Simulation summary

With ωB97M-V//r2SCAN+rVV10, we obtain for the reaction FC6H4NH2 → C6H5FN* + H* (by N-H scission, opening one of the surface's Si-N bonds) on amorphous Si3N4 with 4.3 NH2 and 4.3 NH per nm² (1.16 nm² cell) (remark: not checked against measurements; its edge-sharing tetrahedra may be unusually reactive; one patch of a glass that a learned potential made; the slab has a lower form) an energy change of reaction from isolated reactants to adsorbed products of -0.76 eV.
With r²SCAN, we obtain for the In–B complex (InSi–BSi) in Si (charge -1, C3v symmetry, atom: the defect's B, with 3 Si and 1 In as neighbours) a single-atom spring constant k_max along the stiffest direction with all other atoms clamped of 14.8 eV/Å², a self-force constant along the middle principal axis with the rest of the lattice frozen of 14.4 eV/Å² and a lowest eigenvalue of the single-atom Hessian (all other atoms frozen) of 7.31 eV/Å².
Calculations on tetragonal Nb₃Ga₂ (P4/mbm) (r2SCAN-optimized geometry) with r2SCAN with spin–orbit coupling + Boltzmann transport with a constant relaxation time (remark: the same calculation in r2SCAN missed its lab check on Hall coefficients for a constant mean free path; so anisotropic that a polycrystal's value can lie far from the mean) yield an ordinary RH (B ∥ a, B → 0, 295 K) of 3.98 ×10⁻¹⁰ m³/C, a low-field ordinary Hall coefficient RH at 295 K for B ∥ c of -1.25 ×10⁻¹⁰ m³/C and an orientationally averaged weak-field ordinary Hall coefficient at 295 K of 2.24 ×10⁻¹⁰ m³/C.
With r2SCAN with HSE06 band edges, we obtain for C replacing O (CO) in alpha-Al₂O₃ (R3̄c) (under the most favourable growth conditions for the dopant, Δμ_C = 0 eV and Δμ_O = -5.24 eV relative to the elemental phases) (remark: an unsure finite-size correction; not checked against measurements) a defect formation energy at the valence band maximum (q = +4) of -6.34 eV and a defect formation energy at the valence band maximum (q = +3) of -3.10 eV.
With HSE, we obtain for Ge replacing N (GeN) in AlN (charge +1, spin 1, about Cs symmetry, nucleus: Al with 4 N at 1.86 to 2.28 Å and 1 Ge at 2.42 Å, 2.42 Å from the atom with the most spin) an aluminum-27 nuclear quadrupole coupling eQV_zz/h of 15.7 MHz, an electric field gradient asymmetry parameter of 0.10, a spin-up minus spin-down electron count in the atom's Voronoi cell of 0.109 electrons, a PAW-sphere s spin population of the atom of -0.001 electrons, a local p-channel spin population (PAW-sphere projection) of 0.025 electrons and a d-orbital spin population in the atom's PAW sphere of 0.020 electrons.
Calculations on Al(CH₃CH(CH₂)CH₃)2Cl/RhAl(110) (Al/Rh termination) with detailed balance with unit sticking on rev-vdW-DF2 (remark: this method missed its lab check on binding energies; an adsorbate has partly split) yield a log10 of the thermal desorption rate constant k_des in s⁻¹ at 200 °C of -3.8, a log10 of the thermal desorption rate constant k_des in s⁻¹ at 300 °C of 0.1 and a log10 of the thermal desorption rate constant k_des in s⁻¹ at 400 °C of 2.9.
Calculations on In-doped Ge (Fd-3m, 8.1×10²⁰ cm⁻³, 1.85 at.% substitutional In) (neutral dopants arranged periodically, fixed undoped r2SCAN cell, without spin-orbit interaction, Ec evaluated at L) with HSE06 on r2SCAN geometries (remark: not checked against measurements) yield a distance of EF below the VB edge (undoped host, equal number of holes, jellium countercharge) of 0.367 eV.
With HSE, we obtain for interstitial Na in YAG (Y3Al5O12) (Ia-3d) (with the pure elements as reservoirs) (remark: a lower state may be missing; not checked against measurements) a defect formation enthalpy with the Fermi energy at midgap of 2.50 eV, a stable charge state q at midgap EF of 1 e, a defect formation energy at the valence band maximum (q = +1) of -0.65 eV and a defect formation energy at the valence band maximum (q = 0) of 5.34 eV.
Calculations on NiCp(NO) adsorbed on Ni(111) with rev-vdW-DF2 yield a shortest Ni(adsorbate)–Ni(surface) bond length of 2.41 Å, a shortest N–Ni bond length between adsorbate and surface of 1.85 Å, a shortest O–Ni bond length between adsorbate and surface of 2.00 Å, a longest intra-adsorbate Ni-C bond length of 2.14 Å, a longest C–C bond in the adsorbed species of 1.44 Å and an intra-adsorbate Ni–N bond length of 1.82 Å.
With GGA-PBEsol, we obtain for monoclinic P21/c Hf₀.₅Zr₀.₅O₂ doped with 12.5% C on the cation sites (0 GPa, Hf₁₄Zr₁₄C₄O₆₄ quasirandom supercell, single configuration) (remark: not checked against measurements) an average high-frequency dielectric constant ε∞ of 4.73.
Calculations on gaseous MnCl2⁺ (quintet, cation of: manganese dichloride) with B2GP-PLYP-D3(BJ)//ωB97X-D3(BJ) (remark: spin-contaminated) yield an electronic energy of the S = 3 state relative to the S = 2 state of 0.25 eV.
Calculations on a regular arsenic-arsenic bond near the interface of Al₂O₃ with the arsenic-terminated (001) face of In₀.₅Ga₀.₅As (1.2 Å into the In0.5Ga0.5As from interface 1, the upper As-terminated (001) face of In0.5Ga0.5As against Al2O3, total charge 0, reaction: among the atoms of As-As + HF, a step that breaks As-As, Al-O and F-H and forms As-As, As-H, Al-F and Al-F) with r2SCAN + harmonic transition-state theory (remark: one path at one site in one model; a more direct path may be much lower; an end point may not be fully relaxed; the path dips below its start; only H's modes are counted, with one too many at the saddle; no tunnelling; not checked against measurements) yield a kf,H/kf,D at 125 °C of 1.3 and a kf,H/kf,D at 400 °C of 1.2.
Calculations on B diffusing interstitially in Nb (path: the lowest for long-range travel) with RPBE (remark: an unconfirmed saddle; the same calculation in PBEsol missed its lab check) yield a migration volume ΔVm = ∂Em/∂P of 0.3 Å3, a strain derivative of the migration barrier for biaxial strain in the (110) plane (tensile positive), minimum over orientations of -45 meV/%, a rate of change of the diffusion barrier with equibiaxial tensile strain in the (110) plane, highest value over orientations of 84 meV/%, a lowest (signed) strain coefficient of the migration energy among orientations, under uniaxial tension along [100] of -48 meV/% and a (∂Em/∂ε)_max over orientations, uniaxial stress along [100], tension positive of 93 meV/%.
With r2SCAN-D4//ωB97X-D3(BJ), we obtain for the gas-phase dissociation PH → P + H (remark: not checked against measurements) a BDE(0 K) of 3.11 eV.
With transition-state theory on HSE06-D3(BJ)//r2SCAN+rVV10, we obtain for the reaction GeH4(g) → GeH3* + H* (dissociative adsorption; GeH3 goes to the C atom and H to the Si atom) at the two atoms of one dimer (bare Si and bare C) on adsorbate-free Si(001)-(2×1) (2.36 nm² supercell) (remark: r2SCAN+rVV10 missed its lab check on barriers) a log₁₀ of the first-order rate constant for reaction from the adsorbed state, in s⁻¹, at 800 °C of 10.1 and a log₁₀ of the first-order rate constant for reaction from the adsorbed state, in s⁻¹, at 1000 °C of 10.3.
With a collision-limit estimate on ωB97M(2)//PBE0-D3(BJ), we obtain for the gas-phase reaction Pt(MeCp)Me3 → PtMe3 + MeCp (remark: not checked against measurements; far from the other functionals) a log10 of an upper bound on the high-pressure rate constant in s⁻¹ at 200 °C of -16.6, a log10 of an upper bound on the high-pressure rate constant in s⁻¹ at 300 °C of -10.0 and a log10 of an upper bound on the high-pressure rate constant in s⁻¹ at 400 °C of -5.4.
With r2SCAN+rVV10//rev-vdW-DF2, we obtain for dissociation of adsorbed Al(C₂H₅)Br into Al(C₂H₅)* and Br* on Al-terminated Al₃Ti(110) (remark: this method puts whole depositions too far uphill) an energy change of the surface reaction, each species adsorbed on its own of 0.21 eV.
With ωB97M-V//ωB97X-D3(BJ), we obtain for the gas-phase ion-pair formation e⁻ + HfCp(NH2) → Hf(NH2)⁺ + Cp⁻ + e⁻ (remark: not checked against measurements; spin-contaminated) a reaction threshold energy from thermochemistry at 0 K of 8.78 eV.
With HSE06 ΔSCF on r2SCAN geometries, we obtain for an In atom (neighbours O at 2.05, 2.14, 2.16, 2.19, 2.22 and 2.24 Å; nearest metal Ga at 2.91 Å; 3.42 Å from the defect) at an O vacancy (charge +2; the missing O was bonded to 1 In and 2 Ga; nearest metals Ga at 1.8 Å, In at 2.3 Å, Ga at 2.7 Å, Ga at 2.8 Å and In at 3.2 Å) in amorphous In-Ga-O with In:Ga = 1:1 (remark: not checked against measurements; a learned potential made the glass; includes a lasting rearrangement of the glass; without the cell's charged background, about 0.2 eV higher per unit of positive charge) an In 3d binding energy relative to the average for indium in the defect-free film of -0.67 eV.
With ωB97M-V/C-PCM//B3LYP-D4, we obtain for the aqueous cleavage of the Ge-N bond of Ge(OH)3-NHGeH3 (a cluster model of germanium oxynitride) by HF (associative pathway, 3 additional explicit waters, etchant concentration 1 mol/L) (remark: this method missed its lab check; the change with temperature is unreliable) a log10 k (Eyring, per bond, k in s⁻¹, 80 °C, 1 M etchant) of 6.5.
With harmonic transition-state theory on r2SCAN+rVV10//rev-vdW-DF2, we obtain for CH₃CCH₂_ads → CH₂CCH₂_ads + H_ads on aluminum-terminated theta-phase CuAl₂(001) (remark: the same calculation in rev-vdW-DF2 missed its lab check on barriers) a lg(k_fwd/s⁻¹) at 200 °C of -2.1, a lg(k_fwd/s⁻¹) at 300 °C of 0.6, a lg(k_fwd/s⁻¹) at 400 °C of 2.4 and a log10 kb (s⁻¹ per site, unit coverages) at 300 °C of 3.6.
With HSE06 on r2SCAN geometries, we obtain for an O atom (bonded to 1 In, 2 Ga and 1 Zn; 3.57 Å from the defect) at an O vacancy (charge 0; the missing O was bonded to 1 In, 1 Ga and 2 Zn; nearest metals Zn at 1.4 Å, Zn at 1.7 Å, In at 2.3 Å, Ga at 2.7 Å and Ga at 3.1 Å) in amorphous InGaZnO4 (cooled at 3 K/ps) (remark: such values missed their lab check; a learned potential made the glass; includes a lasting rearrangement of the glass) a nuclear quadrupole coupling constant C_Q of ¹⁷O of 3.63 MHz.
Calculations on the gas-phase ion-pair formation e⁻ + iPr → CMe2⁺ + H⁻ + e⁻ (parent molecule: isopropyl radical) with r2SCAN-D4//ωB97X-D3(BJ) (remark: not checked against measurements) yield a reaction threshold energy from thermochemistry at 0 K of 11.10 eV.
With r2SCAN+rVV10, we obtain for Nb adatom on a free-standing 1H-MoS₂ monolayer with a nearest-neighbour S divacancy in the top layer (activated state for permeation through the membrane) a z − z_mid, with z_mid the mid-plane of the sheet of -2.43 Å, a Nb Bader charge of 1.29 e, a Hirshfeld atomic spin moment, Nb of 0.84 μ_B, a total spin moment M_tot of 1 μ_B, a shortest Nb–S distance d_min of 2.20 Å and a shortest Nb–Mo distance d_min of 2.93 Å.